Simulation summary

formula, symmetry, functional, remark, formation energy per atom [eV atom⁻¹], measured
Zr4PdAg, #65, AM05, doubtful: it includes the strain energy of another functional's geometry, -0.28, -
Ir3Al5, #10, r²SCAN+SOC, -, -0.57, -
BeZnS2, #31, PBEsol, -, -0.95, -
ordered Mg0.5Zn0.5S0.75Te0.25, #156, LDA, -, -0.95, -
PtCu2Al4, Cmmm, r2SCAN, -, -0.51, -
Sc2NiGa3, #156, r2SCAN, -, -0.67, -
BaCuSn2, #166, PBEsol, -, -0.42, -
Ir2AuZn3, P4/mmm, optB88-vdW, -, -0.29, -
In2PbICl5, #1, PBEsol, -, -1.01, -
Li2TiO3, Cmmm, SCAN+rVV10, -, -2.97, Li2TiO3 (A): formation enthalpy -1670.7 kJ/mol (298 K)
Cu2ZnGeS3Te, Cm, SevenNet-l3i5+D3(BJ) (machine-learned potential), -, -0.39, -
4H-SiC, -, PBEsol, -, -0.28, "formation enthalpy -66.6 kJ/mol, or -0.345 eV/atom (4H)"
ordered Y3Zn2Al0.5Ga0.5, #12, vdW-DF-cx, doubtful: it includes the strain energy of another functional's geometry, -0.46, -
ordered Cd2As0.5P0.5At, #82, r²SCAN-L, -, -0.40, -
SnZn3SSe3, #25, r2SCAN, -, -0.63, -
Rb2VCl3F, #71, r2SCAN, not the ground state, -2.29, -
ordered W0.5Mo0.5Ru2Ir, #38, MS-PBEl, doubtful: it includes the strain energy of another functional's geometry, -0.25, -
ordered Mg0.5Zn0.5RhN, #123, RPA@r²SCAN, doubtful: it includes the strain energy of another functional's geometry, 0.01, -
AlGa2Ge, #123, r2SCAN, -, 0.22, -
Lu2Ge2O7, #12, HSE06, -, -2.75, -
NaVTe3, C2221, PBEsol, -, -0.38, -
Pb4Mg2S3Se3, C2/m, r²SCAN-L, doubtful: it includes the strain energy of another functional's geometry, -0.90, -
Cu2GaAlS4, I-4, HSE06, -, -0.86, -
LaBiO2S, #107, PBEsol, -, -2.09, -
MgCdSe2, R3m, PET-OMAD-S+D3(BJ) (machine-learned potential), -, -0.82, -
Cd3BiClI2, #6, PBEsol, -, -0.49, -
SnTaAsO6, #149, PBEsol, -, -1.87, -
WAg5, #155, SevenNet-0 (machine-learned potential), -, 0.49, -
TaRu5, #65, RPA@r²SCAN, -, -0.08, -
ordered Cu2HgSi0.5Ge0.5S4, #6, BEEF-vdW, doubtful: it includes the strain energy of another functional's geometry, -0.35, -
AlInSi2O7, #5, PBEsol, -, -2.64, -
Ga4BAs4Sb, #160, SevenNet-0 (machine-learned potential), -, -0.10, -